DFT results

DFT-PBEsol predicts that RbAg3S2 [C2/m] has a formation enthalpy of -0.40 eV/atom.
DFT-PBEsol predicts that BiPb2TaO6 [I4/m] has a formation enthalpy of -1.74 eV/atom.
rev-vdW-DF2 gives TiSeS4 [P2/m] a formation enthalpy of -0.65 eV/atom.
DFT-PBEsol predicts that ZnCa4O5 [I4] has a formation enthalpy of -2.69 eV/atom.
HSE06+D3(BJ) gives CuSeF [C2/m] (remark: doubtful: it includes the strain energy of another functional's geometry) a formation enthalpy of -0.63 eV/atom.
DFT-PBEsol gives Cd3SnSe4 [P2/c] a formation enthalpy of -0.48 eV/atom.
DFT (LDA) gives KInI3 [R-3] a formation enthalpy of -1.29 eV/atom.
DFT-r2SCAN gives Ga3BP2Sb2 [Cm] a formation enthalpy of -0.16 eV/atom.
DFT-PBEsol gives PbLa2ZnO6 [R-3] a formation enthalpy of -2.31 eV/atom.
MACE-MPA-0 (machine-learned potential) gives PdPtBa2Si4 [Amm2] a formation enthalpy of -0.60 eV/atom.
rSCAN gives Ti2YBaO6 [P4/mmm] (remark: doubtful: it includes the strain energy of another functional's geometry) a formation enthalpy of -3.46 eV/atom.
DFT-PBEsol gives ZnCoMnMo [F-43m] a formation enthalpy of 0.05 eV/atom.
MACE-MPA-0 (machine-learned potential) gives Mn2YbGe2 [I4/mmm] (remark: not the ground state) a formation enthalpy of -0.44 eV/atom.
DFT-HSE06 predicts that Al5N3PAs [R3m] (remark: doubtful: it includes the strain energy of another functional's geometry) has a formation enthalpy of -0.79 eV/atom.
r2SCAN+D3(BJ) predicts that C10H6As4Se4 [Fmmm] has a formation enthalpy of 0.32 eV/atom.
DFT-PBEsol gives AuNiBa6 [P-31c] a formation enthalpy of -0.18 eV/atom.
DFT-HSE06 gives Cu2PdMg4 [R-3m] a formation enthalpy of -0.28 eV/atom.
DFT-PBEsol predicts that UGeO4 [I4_1/amd] has a formation enthalpy of -2.40 eV/atom.
DFT-HSE06 gives AlFeCr7Ta3 [P3m1] (remark: doubtful: it includes the strain energy of another functional's geometry) a formation enthalpy of 0.64 eV/atom.
AM05 gives Al3RuCo4 [P4mm] (remark: doubtful: it includes the strain energy of another functional's geometry) a formation enthalpy of -0.22 eV/atom.
DFT-r2SCAN predicts that Al3Mn4 [I4/mmm] has a formation enthalpy of 0.02 eV/atom.
AM05 predicts that Ti3Ge [Pm-3n] has a formation enthalpy of -0.48 eV/atom.
SevenNet-l3i5 (machine-learned potential) predicts that CuEuSH [P4/nmm] has a formation enthalpy of -0.84 eV/atom.
DFT-PBEsol gives La3Cu [Pnma] a formation enthalpy of -0.04 eV/atom.
PET-OMat-S (machine-learned potential) gives GaAl2Sb3 [P3m1] (P3m1 order with 33% unlike pairs) a formation enthalpy of -0.14 eV/atom.
DFT-r2SCAN predicts that Mg6TiO8 [Fm-3m] has a formation enthalpy of -3.09 eV/atom.
DFT-PBEsol gives La3Rh2ZnGa2 [Ima2] a formation enthalpy of -0.58 eV/atom.
MS1 predicts that Sr3Bi2 [R-3c] (remark: doubtful: it includes the strain energy of another functional's geometry) has a formation enthalpy of -0.86 eV/atom.
DFT-r2SCAN gives ZnAlNO [Pmc21] a formation enthalpy of -1.74 eV/atom.
DFT-r2SCAN gives W2V [I4/mmm] a formation enthalpy of -0.10 eV/atom.
DFT (LDA) predicts that Cu4PbCdO6 [Pmm2] (remark: doubtful: it includes the strain energy of another functional's geometry) has a formation enthalpy of -0.90 eV/atom.
PBE+U predicts that Fe2RbF5 [Imma] has a formation enthalpy of -2.67 eV/atom.